DFT results

Crystal; Space group; Functional; Result
ordered Y₂In₀.₅Al₀.₅; P-6m2; DFT (r2SCAN); near-Fermi-level density of states (DOS, window half-width ≈ 0.2 eV) 1.233 states/eV per atom
CaIrCuSi2; I-4m2; SOGGA11; near-Fermi-level density of states (DOS, window half-width ≈ 0.2 eV) 0.435 states/eV per atom
HfRuRh₂B; P4/mmm; LDA+SOC; near-Fermi-level density of states (DOS, window half-width ≈ 0.2 eV) 0.585 states/eV per atom
Ag₂CoAl₃; P4/mmm; DFT (LDA); "near-Fermi-level density of states (DOS, window half-width ≈ 0.2 eV) 0.399 states/eV per atom; spin polarization around the Fermi energy -21.02 %; largest local spin magnetic moment μ_spin 0.339 μ_B"